Task: estimate the rVV10 result for Ge substituting for As in AuAsS4 (P-1) (16.7% Ge) (remark: doubtful).
Answer: M_tot per cell 0.248 μB and largest local magnetic moment (spin contribution) 0.052 μB